Computed values

amorphous-phase Ga$_2$O$_3$, Ga atom (bonded to 5 O at 1.88 to 1.97 Å), quenched structure 5, no defects
functional: DFT (r2SCAN)
remark: such values missed their lab check; a learned potential made the glass
quadrupole coupling C_Q of ⁷¹Ga: 14.3 MHz
field-gradient asymmetry η: 0.75

a-InGaO (In:Ga = 1:5), Ga atom (bonded to 4 O; 3.51 Å from the defect) at an O vacancy (charge 0; the missing O was bonded to 1 In and 2 Ga; nearest metals Ga at 1.4 Å, In at 1.7 Å, Ga at 2.6 Å, Ga at 3.5 Å and Ga at 3.5 Å)
functional: HSE06 on r²SCAN geometries
remark: such values missed their lab check; a learned potential made the glass; includes a lasting rearrangement of the glass
quadrupole coupling C_Q of ⁷¹Ga: 17.5 MHz

amorphous-phase InGaZnO$_4$, Ga atom (neighbours O at 1.89, 1.91, 1.94 and 1.99 Å; H at 1.67 Å; nearest metal Ga at 2.88 Å; 1.67 Å from the defect) at interstitial H (charge -1; as H on metal; nearest metals Ga at 1.7 Å, Zn at 1.7 Å, Zn at 2.7 Å, Ga at 3.3 Å and Ga at 3.3 Å)
functional: LAK on r²SCAN geometries
remark: such values missed their lab check; a learned potential made the glass; usually not the lowest form at this charge; includes a lasting rearrangement of the glass
quadrupole coupling C_Q of ⁷¹Ga: 17.8 MHz
field-gradient asymmetry η: 0.38

amorphous Ga-Zn oxide (Ga:Zn = 1:2), Ga atom (bonded to 5 O at 1.83 to 2.24 Å), defect-free, quenched sample 4
functional: DFT (r2SCAN)
remark: such values missed their lab check; a learned potential made the glass
quadrupole coupling C_Q of ⁷¹Ga: 22.0 MHz
field-gradient asymmetry η: 0.57

In-Ga-Zn oxide (amorphous, 2:1:2 metal atomic ratio), Ga atom (bonded to 4 O at 1.84 to 1.93 Å), quenched structure 5, no defects
functional: DFT (r2SCAN)
remark: such values missed their lab check; a learned potential made the glass
quadrupole coupling C_Q of ⁷¹Ga: 17.4 MHz
field-gradient asymmetry η: 0.34

amorphous In-Ga oxide (In:Ga = 2:1), Ga atom (bonded to 4 O at 1.83 to 1.90 Å), defect-free, quenched sample 6
functional: HSE06 on r²SCAN geometries
remark: such values missed their lab check; a learned potential made the glass
quadrupole coupling C_Q of ⁷¹Ga: 10.3 MHz

amorphous In-Ga oxide (In:Ga = 1:1), Ga atom (bonded to 4 O at 1.86 to 1.89 Å) (the lower in coupling of 2 such), defect-free, quenched sample 5
functional: DFT (r2SCAN)
remark: such values missed their lab check; a learned potential made the glass; the sign means little, as η is near 1
quadrupole coupling C_Q of ⁷¹Ga: -12.6 MHz
field-gradient asymmetry η: 1

In-Ga-Zn oxide (amorphous, 1:3:6 metal atomic ratio), Ga atom (bonded to 4 O; 3.44 Å from the defect) at an O vacancy (charge 0; the missing O was bonded to 1 Ga and 3 Zn; nearest metals Ga at 1.6 Å, Zn at 1.6 Å, Zn at 2.1 Å, Zn at 2.4 Å and Ga at 3.4 Å)
functional: LAK on r²SCAN geometries
remark: such values missed their lab check; a learned potential made the glass
quadrupole coupling C_Q of ⁷¹Ga: 8.7 MHz

In-Ga-Zn oxide (amorphous, 1:2:1 metal atomic ratio), Ga atom (bonded to 4 O; 2.84 Å from the defect) at interstitial H (charge -1; as H on metal; nearest metals Ga at 1.6 Å, Ga at 1.8 Å, Ga at 2.8 Å, In at 3.0 Å and Ga at 3.2 Å)
functional: LAK on r²SCAN geometries
remark: such values missed their lab check; a learned potential made the glass; usually not the lowest form at this charge
quadrupole coupling C_Q of ⁷¹Ga: -17.9 MHz

In-Ga-Zn oxide (amorphous, 3:2:1 metal atomic ratio), Ga atom (bonded to 4 O at 1.82 to 1.87 Å) (the lower in coupling of 2 such), quenched structure 4, no defects
functional: DFT (r2SCAN)
remark: such values missed their lab check; a learned potential made the glass
quadrupole coupling C_Q of ⁷¹Ga: -10.8 MHz
field-gradient asymmetry η: 0.65

a-GaZnO (Ga:Zn = 1:1), Ga atom (bonded to 4 O at 1.83 to 1.88 Å) (the 3rd highest in coupling of 3 such), quenched structure 6, no defects
functional: HSE06 on r²SCAN geometries
remark: such values missed their lab check; a learned potential made the glass
quadrupole coupling C_Q of ⁷¹Ga: -18.1 MHz

a-GaZnO (Ga:Zn = 2:1), Ga atom (bonded to 4 O; 3.23 Å from the defect) at an O vacancy holding two H (charge 0; as two H on metals; the missing O was bonded to 2 Ga and 2 Zn; nearest metals Zn at 1.7 Å, Ga at 2.0 Å, Ga at 2.2 Å, Zn at 2.4 Å and Zn at 3.5 Å)
functional: DFT (r2SCAN)
remark: such values missed their lab check; a learned potential made the glass
quadrupole coupling C_Q of ⁷¹Ga: 11.4 MHz
field-gradient asymmetry η: 0.17